formula & system & theory & remark & ω$_{max}$ of H (harmonic) [1/cm] & Bader charge on H [e] \\
\hline
one H substituting for O in amorphous In-Ga-Zn oxide (In:Ga:Zn = 2:1:3) & charge +1, with H bonded to Zn at 1.66 Å, Zn at 1.72 Å, and 2.77 Å from the nearest O & r2SCAN & a learned potential made the glass; this method's wavenumbers just missed their lab check & 1484 & -0.43 \\
an O vacancy holding one H in amorphous In-Ga-Zn oxide (In:Ga:Zn = 1:1:4) & charge -1, with H bonded to Ga at 1.56 Å, and 2.71 Å from the nearest O & r2SCAN & a learned potential made the glass; this method's wavenumbers just missed their lab check & 1895 & -0.41 \\